Computed values

## Sn$_{3}$SSe$_{3}$Te$_{2}$ (P3m1, #156), keeping the Zr$_{3}$SSe$_{3}$Te$_{2}$ lattice
DFT (r2SCAN) results
density of states within about 0.2 eV of the Fermi level: 0.220 states/eV per atom

## CdZn2WAs4 (I-42m)
DFT (r2SCAN) results
density of states within about 0.2 eV of the Fermi level: 0.140 states/eV per atom

## Sc$_{3}$As$_{2}$S (P$\bar{3}$m1, #164)
rSCAN results
density of states within about 0.2 eV of the Fermi level: 0.298 states/eV per atom

## Cd2SnS2Te (P3m1)
DFT (PBEsol) results
density of states within about 0.2 eV of the Fermi level: 0.127 states/eV per atom
shear modulus (Hill average): 24.39 GPa
Young's modulus (Hill average): 65.03 GPa
elastic constant C11: 97.66 GPa
elastic constant C12: 51.45 GPa
elastic constant C13: 49.16 GPa